Computed values

Crystal & Space group & Case & Method & Magnetic moment per atom [μB/atom] \\
\hline
FeNiPt$_8$ & P2/m, monoclinic & - & optB86b-vdW & 0.5 \\
As$_2$BaMnOTi & Pmmm, orthorhombic & - & BEEF-vdW & 0.5 \\
MoTlOCl4 & C2 & - & M05-2X & 0.1 \\
Ga$_3$MnRu$_4$ & R$\bar{3}$m, rhombohedral & lattice parameters set to MnCo$_4$Ga$_3$ values & r²SCAN & 0.3 \\
BiCePd & P6$_3$/mmc, hexagonal & lattice parameters set to CePdSb values & PBEsol & 0.3 \\
Co5Al4Si & P4/mmm & - & HSE06 & 0.3 \\
Ga$_4$Mn & Im$\bar{3}$m, cubic & at 2 GPa & HSE06 & 0.0 \\
Co2IrSi3 & P4/mmm & on the lattice of Ru2IrSi3 & PBEsol+SOC & 0.2 \\